compound & space group & functional & mean density of states in a window of roughly ±0.2 eV centred on E$_{F}$ [states/eV per atom] \\
\hline
ReSSe & P$\bar{6}$m2 & optB88-vdW & 1.046 \\